Calculated properties

crystal & space group & system & functional & remark & result & measured \\
\hline
CuSnO2 & #99 & - & PBE+D3(BJ) & - & average volume per atom 15 A^3/atom & - \\
tetragonal MoSi2 & - & neutral Mo vacancy (VMo), 27-atom cell, Mo-rich & DFT-LDA & doubtful: it includes the strain energy of another functional's geometry & formation energy 4.1 eV & - \\
Co4Pd & Immm & (010) surface, 3.5 Å film & DFT (PBE) & - & vacuum work function 4.6 eV & - \\
nevskite (BiSe) & #164 & neutral antisite Se on the Bi sublattice (SeBi) (site 3 of 3), 36-atom cell & HSEsol & doubtful & net spin magnetisation per cell 0.000 μB; largest local magnetic moment (spin contribution) 0.000 μB & - \\
Cd2SnO4 & Pbam & (010) surface, 14.9 Å film & HSE06@PBE & - & IP 7.1 eV & - \\
GaScO3 & #156 & two-dimensional (2D) nanosheet, 1 layer & PBE+D3(BJ) & - & mean nearest-neighbour (NN) spacing 1.905 angstrom; thickness between the outermost atoms 4.545 angstrom; unit-cell edge length a 3.186 angstrom & - \\
MnFeP2 & #31 & neutral antisite P on the Mn sublattice (PMn), 32-atom cell, from the pure elements & DFT (PBEsol) & - & formation energy 3.5 eV & - \\
zinc-blende BP(110) slab & - & 8.0 Å film & DFT (PBEsol) & doubtful: it includes the strain energy of another functional's geometry & surface energy γ 2.2 J m⁻² & - \\
IrCuAl4(100) slab & #97 & 6.0 Å film & r2SCAN meta-GGA & doubtful & electronic density of states near the Fermi level (within about 0.2 eV) 0.318 states/eV per atom & - \\
MgZnGe2O6 & R3 & neutral Zn-on-Ge antisite (site 1 of 2), 40-atom cell, from the pure elements & DFT (PBEsol) & - & formation energy 4.5 eV & - \\
In2Ga2As3Sb(010) slab & #8 & 10.6 Å film & DFT (PBEsol) & - & surface energy γ 0.5 J m⁻² & - \\
RbInBr4(010) slab & #14 & 7.2 Å film & HSE06@PBE & - & calculated band-gap energy 3.8 eV & - \\
W3MoSe4Te4 & P3m1 & P substituting for Se (site 3 of 4), 1 in 12 & PBE+D3(BJ) & - & unit-cell edge length a 3.390 angstrom; cell length c 26.20 angstrom; mean dopant-site bond length (CN = 3) 2.428 angstrom; volume change per atom -1.047 % & - \\
RhAl & - & (110)-oriented film, about 8 Å thick, with Ti for the outermost Al & DFT-LDA & - & electronic density of states near the Fermi level (within about 0.2 eV) 0.779 states/eV per atom & - \\
BaSr3Zr4O12 & #6 & - & rigid-ion Morse (force field) & doubtful & enthalpy of mixing ΔH_mix from the Pnma end members SrZrO3 and BaZrO3 8.238 meV/atom & - \\
IrSn2(111) slab & #225 & 14.7 Å film & r2SCAN meta-GGA & - & vacuum work function 4.5 eV & - \\
Cu3Zn2(001) slab & #71 & 13.3 Å film & DFT (PBEsol) & - & electronic density of states near the Fermi level (within about 0.2 eV) 0.280 states/eV per atom & - \\
NaBiO2(001) slab & #15 & 9.6 Å film & PBE+D3 & doubtful: it includes the strain energy of another functional's geometry & surface energy γ 0.5 J m⁻² & - \\
Ge7Si & P3m1 & neutral Ge vacancy (site 3 of 7), 32-atom cell & DFT (PBEsol) & doubtful & net spin magnetisation per cell 0.318 μB; largest local magnetic moment (spin contribution) 0.019 μB & - \\
HfWFe2(110) slab & #123 & 6.4 Å film & DFT (PBEsol) & - & mean nearest-neighbour (NN) spacing 2.503 angstrom; slab thickness d between the centres of the outermost atoms 4.641 angstrom; separation of the closest pair of atoms 2.390 angstrom & - \\
TiGeSi2N4O2 & #1 & - & DFT (PBE) & - & mean Ti–neighbor distance (4 nearest neighbors) 1.889 angstrom & - \\
Rh2Bi & #225 & neutral native Rh interstitial (Rh_i), 24-atom cell & r2SCAN meta-GGA & - & maximum host-atom displacement Δr_max 0.040 angstrom & - \\
beta-Si3N4(0001) slab & - & 4.4 Å film & PBE+D3(BJ) & doubtful: it includes the strain energy of another functional's geometry & surface energy γ 3.1 J m⁻² & Si3N4 (phase not stated): mean surface energy = 1.8 J/m² (clean powder surface) \\
HfTiN2 & #5 & - & optB88-vdW & - & electronic density of states near the Fermi level (within about 0.4 eV) 0.397 states/eV per atom & - \\